Task: estimate the PBEsol on r2SCAN geometries result for H on O's site (1.9 Å into the amorphous HfO2 from the electrode's outer plane; nearest its centre are H at 0.0 Å, O at 1.0 Å and Pt at 2.1 Å) in a stack of amorphous HfO2 film between (111)-oriented platinum electrodes (remark: atoms' shifts narrowly missed their lab check; one small model of the interface; the stack has a lower, rebuilt form; includes a wider rearrangement of the stack; atoms move off their sites).
Answer: defect-induced ΔEB(Pt 4f) (initial state, one atom 2.9 Å from the defect center, lower of 2 distinct values there) -0.45 eV, defect-induced ΔEB(Pt 4f) (initial state, one atom 2.9 Å from the defect center, higher of 2 distinct values there) 0.00 eV, initial-state Hf 4f XPS shift produced by the defect at a single atomic site 3.0 Å from its center 0.15 eV, initial-state Pt 4f XPS shift produced by the defect at a single atomic site 3.3 Å from its center -0.05 eV, initial-state O 1s XPS shift produced by the defect at a single atomic site 3.4 Å from its center -0.22 eV and initial-state O 1s XPS shift produced by the defect at a single atomic site 3.5 Å from its center -0.26 eV